Relaxed structures from a DFT study of interstitial N at the Si core of the basal 30° Shockley partial in SiC (P63mc)

They can include metastable forms and reference structures, such as a clean host or a free molecule. Learned potentials proposed many of the starting structures, and made any amorphous part.

The defect in the dipole's cell (C448NSi448, net moment 1 μB), relaxed in r2SCAN:
897
Lattice="19.1785 -20.1684 -0.681 18.2296 20.1684 0.7312 0 0 12.3107" pbc="T T T"
C 20.696 -0.316 0.031
Si 17.14 0.311 0.044
Si 20.807 -2.205 0.15
C 25.832 -0.358 0.143
C 15.39 -0.33 0.096
Si 11.867 0.265 0.052
C 17.278 -17.956 0.18
Si 20.839 -17.332 0.188
C 20.891 -15.442 0.243
Si 19.099 -4.731 0.238
C 19.042 -2.837 0.17
C 24.39 -2.843 0.211
Si 15.486 -2.219 0.201
C 15.559 -15.432 0.273
Si 19.117 -14.808 0.251
C 19.143 -12.914 0.285
C 24.503 -12.927 0.314
Si 15.588 -12.286 0.318
Si 20.927 -12.291 0.289
C 15.593 -10.402 0.322
C 20.931 -10.4 0.304
Si 17.369 -9.772 0.301
Si 22.713 -9.766 0.326
C 17.36 -7.88 0.288
C 22.702 -7.867 0.323
Si 15.581 -7.26 0.301
Si 20.915 -7.248 0.289
C 15.559 -5.376 0.276
C 20.89 -5.359 0.251
Si 13.779 -4.756 0.315
Si 24.451 -4.72 0.293
C 13.737 -2.863 0.28
Si 10.248 -2.318 0.339
Si 26.166 -2.193 0.268
C 13.81 -12.901 0.356
C 10.258 -10.39 0.425
C 26.288 -10.404 0.387
Si 12.037 -9.773 0.373
C 12.032 -7.892 0.356
Si 10.252 -7.286 0.417
Si 26.281 -7.213 0.397
C 10.248 -5.414 0.422
C 26.271 -5.301 0.37
Si 28.07 -9.767 0.453
C 28.064 -7.854 0.479
Si 8.477 -4.786 0.496
Si 29.885 -4.689 0.542
C 8.485 -2.907 0.535
C 31.666 -5.342 0.593
C 29.928 -2.785 0.597
Si 4.999 -2.223 0.648
Si 8.667 0.247 0.592
C 3.22 -2.846 0.662
Si 31.751 -2.185 0.683
C 5.076 -0.328 0.747
N 27.161 0.029 0.723
C 31.896 -0.292 0.825
Si 3.328 0.312 0.773
Si 35.431 0.322 0.828
Si 30.162 0.361 0.876
C 3.429 2.202 0.869
Si 7.052 2.787 0.937
Si 33.75 2.848 0.946
C 8.848 2.115 0.991
C 30.229 2.251 1
C 7.092 4.685 0.996
Si 5.305 5.338 0.962
Si 7.112 7.86 1.042
Si 28.506 2.959 1.122
Si 10.698 5.298 1.124
Si 32.025 5.378 1.056
C 10.69 7.213 1.126
C 28.497 4.819 1.156
Si 26.717 5.415 1.244
C 26.712 7.294 1.233
Si 12.472 7.855 1.208
Si 28.49 7.905 1.17
C 12.464 9.756 1.217
Si 24.927 10.397 1.228
C 24.928 12.279 1.223
Si 12.468 12.928 1.247
C 24.986 2.241 1.326
C 12.498 4.685 1.263
C 23.182 4.751 1.331
Si 16.077 5.35 1.334
C 16.052 7.247 1.288
C 21.385 7.263 1.315
Si 17.828 7.876 1.309
Si 23.156 7.893 1.288
C 17.817 9.766 1.294
C 23.15 9.773 1.267
Si 14.247 10.392 1.263
Si 19.596 10.398 1.294
C 14.25 12.294 1.281
C 19.603 12.292 1.3
Si 17.827 12.915 1.308
Si 23.158 12.907 1.27
C 17.852 14.805 1.336
C 23.173 14.79 1.3
Si 16.08 15.439 1.335
Si 21.41 15.43 1.335
C 14.339 2.19 1.431
C 19.702 2.214 1.444
Si 12.524 2.787 1.359
Si 17.915 2.837 1.439
Si 23.215 2.865 1.386
C 17.865 4.726 1.367
Si 21.404 5.372 1.351
C 16.134 17.334 1.393
Si 17.925 17.964 1.411
C 18.01 19.859 1.489
C 18.05 -0.323 1.589
C 23.252 -0.315 1.598
Si 14.448 0.299 1.609
Si 19.795 0.318 1.557
Si 24.94 0.352 1.565
C 19.937 -17.959 1.712
Si 18.174 -17.327 1.728
C 16.386 -2.847 1.74
C 21.704 -2.835 1.717
Si 18.141 -2.212 1.698
Si 23.47 -2.202 1.718
C 12.66 -0.351 1.7
C 18.221 -15.438 1.784
Si 16.453 -14.803 1.812
Si 21.796 -14.815 1.792
C 16.474 -12.911 1.847
C 21.82 -12.917 1.826
Si 18.254 -12.289 1.829
C 18.26 -10.402 1.839
Si 20.038 -9.77 1.84
C 14.693 -7.88 1.848
C 20.028 -7.874 1.83
Si 18.245 -7.254 1.821
C 18.22 -5.367 1.788
C 23.567 -5.351 1.836
Si 16.436 -4.74 1.798
Si 21.768 -4.728 1.789
Si 12.825 -2.234 1.812
Si 12.927 -12.274 1.906
Si 23.608 -12.295 1.85
C 12.928 -10.397 1.902
C 23.609 -10.399 1.872
Si 14.703 -9.77 1.864
Si 25.393 -9.762 1.917
C 25.384 -7.851 1.926
Si 12.912 -7.266 1.884
Si 23.591 -7.24 1.87
C 12.892 -5.379 1.869
Si 11.111 -4.758 1.945
Si 27.176 -4.667 1.928
C 27.174 -2.753 1.857
Si 9.364 -9.775 1.973
C 9.361 -7.899 1.961
Si 7.588 -7.277 2.022
Si 28.962 -7.222 2.035
C 7.597 -5.402 2.045
C 11.064 -2.832 1.953
C 28.968 -5.317 2.051
Si 5.838 -4.751 2.104
Si 7.665 -2.26 2.117
Si 29.017 -2.147 2.126
Si 32.578 -4.718 2.155
C 5.876 -2.857 2.162
C 32.631 -2.822 2.218
Si 2.349 -2.209 2.212
C 7.828 -0.368 2.195
Si 34.432 -2.2 2.258
C 2.424 -0.314 2.289
Si 0.673 0.319 2.309
Si 6.028 0.287 2.275
C 29.221 -0.264 2.396
C 34.529 -0.305 2.355
Si 32.772 0.332 2.386
Si 27.526 0.462 2.356
C 6.128 2.174 2.443
Si 4.347 2.82 2.426
C 32.856 2.222 2.48
Si 31.105 2.866 2.546
C 4.397 4.713 2.485
Si 9.782 2.727 2.622
C 9.792 4.646 2.627
C 31.133 4.753 2.6
Si 8.002 5.31 2.56
C 8.008 7.222 2.586
C 27.603 2.305 2.655
Si 29.375 5.415 2.684
C 29.38 7.293 2.698
Si 9.793 7.851 2.654
C 9.786 9.756 2.681
Si 11.568 10.395 2.747
Si 25.846 2.904 2.829
C 25.829 4.781 2.8
Si 13.395 5.33 2.804
C 13.375 7.232 2.763
C 24.045 7.278 2.825
Si 15.154 7.867 2.814
Si 25.819 7.9 2.778
C 15.143 9.761 2.808
C 20.486 9.769 2.832
C 25.816 9.775 2.758
Si 16.925 10.395 2.83
Si 22.262 10.4 2.811
C 11.567 12.303 2.772
C 16.93 12.292 2.842
C 22.267 12.289 2.811
Si 15.15 12.917 2.829
Si 20.495 12.914 2.839
C 11.607 2.136 2.901
C 15.191 4.714 2.874
C 20.525 4.736 2.903
Si 18.744 5.361 2.898
Si 24.055 5.392 2.852
C 18.721 7.255 2.855
Si 20.494 7.884 2.851
C 15.175 14.81 2.858
C 20.516 14.8 2.868
Si 18.749 15.435 2.885
C 18.797 17.329 2.94
C 17.035 2.206 2.988
C 22.346 2.227 2.951
Si 15.237 2.824 2.959
Si 20.569 2.847 2.969
C 15.398 -0.335 3.141
C 20.662 -0.317 3.129
C 25.987 -0.266 3.086
Si 17.143 0.31 3.103
Si 22.395 0.33 3.104
Si 20.795 -2.205 3.235
C 17.278 -17.955 3.256
Si 20.842 -17.333 3.263
C 15.56 -15.431 3.349
C 20.892 -15.442 3.32
Si 19.119 -14.808 3.328
C 20.886 -5.36 3.335
Si 19.096 -4.733 3.318
C 13.738 -2.867 3.337
C 19.034 -2.839 3.254
C 24.42 -2.805 3.288
Si 15.486 -2.223 3.266
Si 26.203 -2.139 3.32
Si 11.791 0.255 3.3
C 13.811 -12.901 3.432
C 19.144 -12.913 3.363
C 24.501 -12.925 3.391
Si 15.589 -12.286 3.393
Si 20.927 -12.291 3.366
C 15.593 -10.402 3.397
C 20.931 -10.401 3.381
Si 12.036 -9.774 3.448
Si 17.37 -9.772 3.378
Si 22.713 -9.768 3.405
C 12.032 -7.892 3.433
C 17.36 -7.88 3.364
C 22.701 -7.869 3.405
Si 15.581 -7.261 3.378
Si 20.914 -7.249 3.37
C 15.559 -5.376 3.351
Si 13.78 -4.758 3.387
Si 24.464 -4.704 3.371
C 10.256 -10.39 3.502
C 26.287 -10.404 3.465
Si 28.07 -9.768 3.531
Si 10.252 -7.287 3.485
Si 26.279 -7.218 3.478
C 10.246 -5.416 3.493
C 26.27 -5.313 3.453
C 28.064 -7.856 3.556
Si 8.475 -4.791 3.585
Si 29.885 -4.692 3.621
C 8.473 -2.918 3.646
Si 10.227 -2.317 3.599
C 31.666 -5.345 3.671
C 3.222 -2.845 3.733
C 29.922 -2.79 3.677
Si 5.001 -2.222 3.717
Si 31.739 -2.184 3.76
C 5.086 -0.328 3.789
Si 3.334 0.311 3.829
Si 8.594 0.262 3.842
C 31.847 -0.289 3.905
Si 35.43 0.323 3.902
C 3.432 2.201 3.943
Si 30.085 0.361 3.964
Si 7.038 2.803 4.022
Si 33.749 2.85 4.021
Si 5.302 5.343 4.041
C 8.813 2.138 4.087
C 30.205 2.244 4.081
C 7.084 4.695 4.075
Si 32.026 5.379 4.131
Si 7.112 7.86 4.12
C 10.218 -0.507 4.163
Si 28.464 2.9 4.191
C 28.482 4.784 4.225
Si 10.7 5.298 4.199
C 10.691 7.213 4.202
Si 28.488 7.906 4.244
C 12.503 4.689 4.334
Si 26.713 5.408 4.318
C 26.711 7.289 4.309
Si 12.473 7.854 4.286
C 12.464 9.755 4.295
C 23.15 9.774 4.344
Si 14.247 10.392 4.341
Si 24.926 10.398 4.304
C 24.929 12.28 4.299
Si 12.469 12.927 4.325
Si 23.158 12.907 4.345
C 24.988 2.257 4.405
Si 12.537 2.797 4.431
C 17.863 4.725 4.445
C 23.181 4.752 4.409
Si 16.075 5.349 4.412
Si 21.404 5.372 4.429
C 16.051 7.246 4.365
C 21.384 7.264 4.392
Si 17.827 7.876 4.387
Si 23.155 7.894 4.365
C 17.817 9.765 4.372
Si 19.596 10.398 4.372
C 14.25 12.294 4.359
C 19.603 12.291 4.378
Si 17.827 12.915 4.385
C 17.852 14.804 4.414
C 23.174 14.791 4.373
Si 16.08 15.439 4.411
Si 21.41 15.43 4.41
C 14.356 2.192 4.503
C 19.697 2.215 4.526
Si 17.911 2.836 4.519
Si 23.217 2.864 4.465
C 16.134 17.334 4.468
Si 17.925 17.964 4.488
C 23.334 -0.294 4.634
Si 19.776 0.318 4.645
Si 25.079 0.363 4.565
C 18.009 19.859 4.566
C 18.025 -0.322 4.676
Si 14.534 0.298 4.673
C 19.941 -17.96 4.788
Si 18.177 -17.327 4.802
C 16.374 -2.844 4.82
C 21.717 -2.826 4.79
Si 18.132 -2.211 4.779
Si 23.487 -2.181 4.79
C 12.845 -0.366 4.757
C 18.223 -15.438 4.86
Si 16.454 -14.801 4.887
Si 21.793 -14.811 4.871
C 16.475 -12.909 4.923
C 21.819 -12.915 4.904
Si 18.255 -12.288 4.907
Si 23.607 -12.295 4.929
C 18.26 -10.401 4.916
Si 14.707 -9.776 4.942
Si 20.038 -9.77 4.918
C 14.704 -7.893 4.926
C 20.026 -7.874 4.909
Si 18.243 -7.254 4.899
Si 23.593 -7.236 4.947
C 12.925 -5.418 4.947
C 18.216 -5.366 4.867
C 23.573 -5.342 4.91
Si 16.431 -4.738 4.877
Si 21.774 -4.722 4.866
C 27.184 -2.737 4.92
Si 12.87 -2.261 4.886
Si 12.926 -12.272 4.98
C 12.928 -10.395 4.979
C 23.609 -10.399 4.951
Si 9.365 -9.77 5.049
Si 25.392 -9.762 4.996
C 9.364 -7.89 5.039
C 25.384 -7.852 5.007
Si 12.929 -7.285 4.961
Si 11.152 -4.838 5.019
Si 27.18 -4.662 4.996
C 11.165 -3.009 5.022
Si 7.587 -7.278 5.101
Si 28.962 -7.223 5.112
C 7.589 -5.406 5.125
C 28.969 -5.319 5.129
Si 5.828 -4.757 5.183
Si 32.58 -4.72 5.23
C 5.843 -2.871 5.241
Si 7.601 -2.252 5.199
Si 29.013 -2.145 5.214
C 32.635 -2.824 5.288
Si 2.357 -2.21 5.289
Si 34.434 -2.2 5.33
C 7.615 -0.358 5.296
C 2.445 -0.314 5.364
C 34.529 -0.304 5.422
Si 0.684 0.318 5.383
Si 5.931 0.303 5.367
Si 32.773 0.334 5.443
C 29.151 -0.257 5.487
C 6.103 2.188 5.524
C 32.853 2.225 5.55
Si 4.337 2.831 5.506
Si 31.1 2.869 5.612
C 4.391 4.72 5.563
Si 8.004 5.311 5.637
Si 9.8 2.74 5.689
C 9.798 4.653 5.704
C 31.132 4.756 5.672
Si 29.373 5.415 5.743
C 8.009 7.222 5.664
Si 9.793 7.85 5.732
C 27.586 2.364 5.76
C 13.374 7.23 5.842
C 29.379 7.294 5.766
C 9.787 9.756 5.759
C 25.817 9.777 5.835
Si 11.568 10.394 5.824
C 11.567 12.302 5.849
C 10.243 -0.516 5.902
Si 25.834 2.925 5.907
C 25.823 4.795 5.881
Si 13.393 5.327 5.885
Si 24.052 5.398 5.93
C 18.722 7.255 5.932
C 24.043 7.282 5.903
Si 15.153 7.866 5.892
Si 20.494 7.883 5.929
Si 25.819 7.902 5.854
C 15.143 9.76 5.886
C 20.486 9.77 5.91
Si 16.925 10.394 5.908
Si 22.263 10.401 5.888
C 16.931 12.291 5.919
C 22.268 12.29 5.889
Si 15.151 12.916 5.907
Si 20.496 12.914 5.916
C 15.177 14.808 5.935
C 20.518 14.801 5.946
C 11.637 2.155 5.961
C 22.355 2.228 6.029
Si 15.234 2.824 6.04
Si 20.575 2.846 6.047
C 15.189 4.714 5.955
C 20.528 4.735 5.981
Si 18.746 5.361 5.976
Si 18.751 15.436 5.962
C 18.801 17.33 6.016
C 25.937 -0.288 6.094
C 17.033 2.206 6.072
C 20.693 -0.314 6.194
Si 11.867 0.265 6.207
Si 17.139 0.311 6.205
Si 22.44 0.333 6.154
Si 27.584 0.55 6.157
C 17.28 -17.954 6.328
Si 20.84 -17.332 6.343
C 19.042 -2.836 6.328
Si 20.806 -2.202 6.309
C 15.389 -0.33 6.255
C 15.561 -15.428 6.422
C 20.891 -15.442 6.398
Si 19.118 -14.808 6.406
C 19.143 -12.913 6.441
Si 20.927 -12.29 6.445
C 17.36 -7.879 6.444
Si 20.915 -7.247 6.447
C 15.558 -5.375 6.432
C 20.889 -5.357 6.41
Si 19.098 -4.731 6.394
Si 24.466 -4.7 6.448
C 13.737 -2.863 6.436
C 24.423 -2.804 6.364
Si 15.485 -2.219 6.358
Si 26.201 -2.14 6.38
C 13.811 -12.896 6.507
C 24.503 -12.928 6.469
Si 15.589 -12.284 6.471
C 15.594 -10.401 6.477
C 20.932 -10.4 6.459
C 26.288 -10.404 6.544
Si 12.037 -9.772 6.527
Si 17.37 -9.771 6.457
Si 22.713 -9.765 6.483
C 12.032 -7.891 6.511
C 22.702 -7.865 6.481
Si 15.581 -7.26 6.456
C 26.275 -5.301 6.528
Si 13.778 -4.756 6.47
Si 10.248 -2.318 6.495
C 10.258 -10.387 6.577
Si 28.07 -9.767 6.608
C 28.065 -7.854 6.634
Si 10.252 -7.285 6.572
Si 26.282 -7.213 6.555
C 10.247 -5.414 6.578
C 31.671 -5.348 6.747
Si 8.477 -4.785 6.651
Si 29.892 -4.696 6.695
C 8.485 -2.907 6.691
C 29.939 -2.798 6.747
Si 8.667 0.248 6.748
C 3.22 -2.846 6.817
Si 4.999 -2.222 6.804
Si 31.756 -2.188 6.83
C 5.076 -0.328 6.902
Si 3.329 0.312 6.928
C 31.889 -0.292 6.966
Si 35.437 0.323 6.97
Si 30.149 0.351 7.028
C 3.429 2.202 7.024
C 8.848 2.115 7.146
Si 7.052 2.787 7.093
Si 33.752 2.852 7.09
Si 5.305 5.338 7.118
C 30.211 2.25 7.151
C 7.091 4.685 7.151
Si 32.028 5.385 7.203
Si 7.112 7.86 7.198
Si 28.486 2.973 7.27
C 28.497 4.831 7.302
Si 10.698 5.298 7.28
C 10.69 7.213 7.281
Si 28.49 7.91 7.317
C 12.497 4.685 7.418
Si 26.715 5.421 7.394
C 16.053 7.247 7.443
C 26.712 7.298 7.387
Si 12.472 7.854 7.364
Si 23.155 7.895 7.444
C 12.464 9.755 7.373
C 17.818 9.765 7.45
C 23.15 9.775 7.423
Si 14.248 10.391 7.418
Si 19.597 10.398 7.45
Si 24.927 10.398 7.382
C 14.252 12.292 7.436
C 24.928 12.279 7.378
Si 12.471 12.925 7.402
Si 23.158 12.907 7.425
C 24.999 2.249 7.485
Si 12.523 2.787 7.515
Si 23.224 2.862 7.546
C 17.866 4.726 7.523
C 23.184 4.751 7.488
Si 16.078 5.35 7.49
Si 21.406 5.371 7.508
C 21.385 7.263 7.47
Si 17.829 7.876 7.464
C 19.603 12.292 7.455
Si 17.827 12.915 7.463
C 17.853 14.804 7.491
C 23.173 14.79 7.455
Si 16.081 15.439 7.488
Si 21.41 15.43 7.49
C 16.136 17.334 7.542
Si 25.065 0.347 7.631
C 14.339 2.19 7.587
C 19.706 2.215 7.603
Si 17.917 2.837 7.596
Si 17.926 17.964 7.563
C 18.014 19.859 7.636
C 18.057 -0.322 7.75
C 23.335 -0.3 7.717
Si 19.806 0.319 7.719
Si 14.448 0.299 7.766
C 19.936 -17.959 7.866
Si 18.174 -17.328 7.88
C 18.22 -15.438 7.938
Si 21.795 -14.815 7.948
C 18.22 -5.366 7.944
Si 21.776 -4.72 7.943
C 16.388 -2.846 7.896
C 21.722 -2.825 7.868
Si 18.144 -2.211 7.855
Si 23.494 -2.185 7.869
C 12.659 -0.351 7.856
Si 16.452 -14.802 7.965
C 16.474 -12.91 8.001
C 21.821 -12.917 7.981
Si 18.254 -12.289 7.985
Si 23.608 -12.295 8.006
C 18.26 -10.402 7.994
C 23.61 -10.398 8.027
Si 14.705 -9.767 8.019
Si 20.038 -9.769 7.995
C 14.694 -7.878 8.004
C 20.027 -7.874 7.986
Si 12.912 -7.265 8.039
Si 18.245 -7.253 7.976
Si 23.594 -7.233 8.025
C 12.892 -5.379 8.025
C 23.576 -5.338 7.988
Si 16.437 -4.739 7.954
C 27.208 -2.719 7.993
Si 12.824 -2.234 7.968
Si 12.931 -12.265 8.058
C 12.931 -10.391 8.057
Si 9.365 -9.774 8.127
Si 25.393 -9.76 8.074
C 9.362 -7.899 8.116
C 25.386 -7.847 8.084
Si 11.111 -4.758 8.1
Si 27.189 -4.652 8.071
C 11.064 -2.832 8.108
Si 7.589 -7.277 8.177
Si 28.964 -7.222 8.19
C 7.597 -5.402 8.2
C 28.974 -5.316 8.206
Si 5.837 -4.751 8.26
Si 32.582 -4.721 8.308
C 5.875 -2.857 8.317
Si 7.664 -2.26 8.272
Si 29.06 -2.155 8.29
C 32.639 -2.825 8.366
Si 2.349 -2.209 8.367
Si 34.44 -2.199 8.407
C 7.827 -0.368 8.351
C 2.424 -0.314 8.443
Si 6.027 0.286 8.431
C 34.553 -0.305 8.493
Si 0.673 0.319 8.462
Si 32.808 0.336 8.513
Si 27.65 0.551 8.545
C 29.306 -0.286 8.578
C 6.127 2.174 8.599
C 32.866 2.228 8.621
Si 4.347 2.819 8.581
C 4.397 4.712 8.64
Si 31.118 2.882 8.68
C 31.139 4.767 8.744
Si 8.002 5.31 8.715
C 8.009 7.222 8.741
C 27.633 2.389 8.841
Si 9.781 2.727 8.777
C 9.792 4.646 8.783
Si 29.388 5.445 8.819
C 29.385 7.314 8.844
Si 9.793 7.851 8.81
C 9.787 9.757 8.837
C 13.375 7.232 8.919
Si 25.819 7.904 8.932
C 25.816 9.777 8.913
Si 11.569 10.394 8.902
C 11.568 12.302 8.927
Si 25.861 2.919 8.985
C 15.191 4.714 9.029
C 25.834 4.792 8.956
Si 13.395 5.33 8.959
Si 24.058 5.395 9.008
C 18.722 7.254 9.011
C 24.046 7.28 8.98
Si 15.154 7.867 8.97
Si 20.495 7.883 9.007
C 15.143 9.76 8.964
C 20.486 9.769 8.988
Si 16.925 10.394 8.986
Si 22.263 10.401 8.967
C 16.931 12.291 8.997
C 22.267 12.289 8.967
Si 15.152 12.916 8.984
Si 20.495 12.914 8.994
C 15.179 14.808 9.013
C 20.516 14.801 9.024
Si 18.749 15.435 9.04
C 11.606 2.136 9.057
C 17.035 2.206 9.143
C 22.363 2.225 9.109
Si 15.238 2.825 9.114
Si 20.58 2.844 9.126
C 20.53 4.733 9.06
Si 18.747 5.359 9.054
C 18.796 17.33 9.094
C 26.046 -0.255 9.166
Si 22.465 0.33 9.247
C 15.399 -0.334 9.297
C 20.709 -0.312 9.28
Si 17.145 0.31 9.259
C 17.279 -17.956 9.41
Si 20.84 -17.333 9.419
C 19.045 -2.834 9.407
C 24.442 -2.792 9.439
Si 15.487 -2.222 9.422
Si 20.811 -2.201 9.388
C 15.559 -15.431 9.503
C 20.891 -15.443 9.476
Si 19.117 -14.809 9.484
C 19.143 -12.914 9.518
C 24.501 -12.924 9.547
Si 15.589 -12.285 9.549
Si 20.927 -12.291 9.522
C 20.931 -10.401 9.536
Si 17.37 -9.771 9.534
C 17.36 -7.879 9.519
Si 15.581 -7.26 9.534
Si 20.915 -7.247 9.524
C 15.559 -5.375 9.507
C 20.89 -5.357 9.487
Si 13.78 -4.758 9.543
Si 19.1 -4.73 9.472
Si 24.474 -4.693 9.525
C 13.738 -2.867 9.493
Si 26.23 -2.117 9.458
Si 11.79 0.255 9.456
C 13.81 -12.897 9.587
C 15.594 -10.401 9.552
C 26.288 -10.404 9.62
Si 12.038 -9.772 9.604
Si 22.713 -9.767 9.559
C 12.033 -7.891 9.589
C 22.701 -7.868 9.556
Si 10.252 -7.287 9.64
Si 26.284 -7.208 9.633
C 10.246 -5.416 9.648
C 26.282 -5.291 9.605
C 10.258 -10.388 9.658
Si 28.07 -9.766 9.686
C 28.065 -7.852 9.712
Si 8.475 -4.791 9.74
C 31.672 -5.348 9.826
Si 29.894 -4.697 9.777
C 8.473 -2.918 9.802
C 29.945 -2.803 9.835
Si 10.227 -2.317 9.755
C 3.22 -2.845 9.889
Si 5 -2.222 9.873
Si 31.765 -2.184 9.91
C 5.085 -0.328 9.945
C 31.949 -0.291 10.034
Si 3.332 0.311 9.985
Si 8.594 0.262 9.997
Si 35.435 0.322 10.056
Si 30.232 0.368 10.065
C 3.431 2.201 10.099
C 8.813 2.138 10.242
C 30.244 2.266 10.216
Si 7.037 2.803 10.178
Si 33.752 2.85 10.172
C 7.084 4.695 10.23
Si 5.302 5.343 10.196
C 10.217 -0.507 10.318
Si 28.526 3.008 10.32
Si 32.027 5.383 10.284
Si 7.112 7.86 10.275
C 28.511 4.855 10.367
Si 10.7 5.298 10.354
C 10.691 7.213 10.357
Si 12.473 7.854 10.441
Si 28.492 7.909 10.4
C 12.503 4.689 10.489
Si 26.72 5.421 10.472
C 16.052 7.246 10.521
C 21.386 7.263 10.548
C 26.712 7.298 10.465
Si 17.828 7.876 10.542
Si 23.156 7.894 10.521
C 12.464 9.755 10.451
C 17.818 9.765 10.528
C 23.151 9.774 10.5
Si 14.248 10.391 10.496
Si 19.597 10.398 10.527
Si 24.927 10.399 10.46
C 14.252 12.293 10.514
C 19.603 12.292 10.533
C 24.929 12.28 10.455
Si 12.471 12.926 10.48
Si 17.827 12.915 10.541
Si 23.158 12.908 10.501
C 23.174 14.791 10.528
C 25.015 2.263 10.559
Si 12.537 2.797 10.586
Si 23.233 2.86 10.622
C 17.864 4.724 10.6
C 23.188 4.75 10.565
Si 16.076 5.349 10.567
Si 21.408 5.37 10.585
C 17.852 14.805 10.57
Si 16.081 15.439 10.567
Si 21.41 15.43 10.566
C 16.134 17.335 10.624
Si 17.925 17.964 10.644
Si 25.181 0.38 10.737
C 14.356 2.192 10.658
C 19.701 2.213 10.678
Si 17.913 2.835 10.673
C 18.012 19.859 10.721
C 18.036 -0.321 10.825
C 23.404 -0.294 10.805
Si 14.534 0.298 10.827
Si 19.792 0.317 10.791
C 19.939 -17.96 10.945
C 21.727 -2.822 10.942
Si 18.137 -2.21 10.931
Si 23.503 -2.186 10.946
C 12.845 -0.366 10.912
Si 18.174 -17.329 10.96
C 18.22 -15.439 11.017
Si 16.452 -14.803 11.045
Si 21.792 -14.812 11.026
C 18.217 -5.365 11.021
Si 16.432 -4.738 11.032
Si 21.778 -4.721 11.018
C 16.377 -2.843 10.974
Si 12.87 -2.261 11.041
C 16.473 -12.91 11.08
C 21.819 -12.915 11.059
Si 12.929 -12.27 11.139
Si 18.254 -12.289 11.062
Si 23.607 -12.295 11.084
C 12.93 -10.394 11.136
C 18.259 -10.402 11.072
C 23.61 -10.398 11.105
Si 14.708 -9.775 11.097
Si 20.038 -9.77 11.073
Si 25.393 -9.761 11.15
C 14.704 -7.892 11.081
C 20.026 -7.874 11.063
Si 12.929 -7.285 11.117
Si 18.244 -7.253 11.054
Si 23.593 -7.239 11.097
C 12.925 -5.418 11.102
C 23.574 -5.349 11.056
C 27.192 -2.689 11.09
Si 9.366 -9.771 11.206
C 9.364 -7.891 11.195
C 25.386 -7.849 11.158
Si 11.152 -4.838 11.175
Si 27.185 -4.643 11.154
C 11.165 -3.009 11.178
Si 7.587 -7.279 11.256
Si 28.961 -7.22 11.269
C 7.589 -5.407 11.281
C 28.969 -5.312 11.285
Si 5.828 -4.757 11.338
Si 32.58 -4.719 11.388
C 5.843 -2.871 11.397
Si 7.601 -2.252 11.354
Si 2.356 -2.209 11.445
Si 29.048 -2.124 11.358
C 32.637 -2.822 11.45
Si 34.437 -2.199 11.49
C 7.615 -0.358 11.451
C 2.443 -0.314 11.521
Si 0.681 0.317 11.541
Si 5.93 0.303 11.522
C 29.386 -0.252 11.556
C 34.545 -0.305 11.586
Si 32.798 0.333 11.608
Si 27.812 0.652 11.618
C 6.103 2.188 11.679
C 32.865 2.224 11.708
Si 4.336 2.831 11.661
C 4.39 4.72 11.718
Si 9.8 2.741 11.845
Si 31.118 2.874 11.767
C 31.137 4.76 11.83
Si 8.004 5.311 11.792
C 8.009 7.222 11.819
C 27.667 2.456 11.867
C 9.798 4.653 11.859
Si 29.383 5.429 11.91
C 29.382 7.302 11.93
Si 9.793 7.85 11.887
C 9.787 9.757 11.914
C 25.834 4.791 12.038
Si 13.393 5.327 12.04
C 13.374 7.23 11.997
Si 15.153 7.866 12.047
Si 25.821 7.903 12.011
C 15.143 9.76 12.042
C 25.817 9.778 11.992
Si 11.568 10.396 11.98
Si 22.263 10.401 12.044
C 11.567 12.305 12.005
C 22.268 12.29 12.044
C 10.243 -0.516 12.057
C 11.637 2.155 12.116
Si 25.867 2.917 12.058
C 15.189 4.713 12.11
C 20.529 4.734 12.136
Si 18.746 5.36 12.13
Si 24.058 5.395 12.086
C 18.722 7.255 12.088
C 24.046 7.28 12.058
Si 20.495 7.883 12.084
C 20.486 9.769 12.065
Si 16.925 10.395 12.064
C 16.93 12.292 12.075
Si 15.151 12.917 12.062
Si 20.496 12.914 12.072
C 15.177 14.81 12.091
C 20.518 14.802 12.101
Si 18.75 15.436 12.118
C 17.033 2.206 12.224
C 22.356 2.225 12.18
Si 15.234 2.823 12.194
Si 20.576 2.845 12.2
C 18.799 17.331 12.173
Si 22.446 0.33 12.306
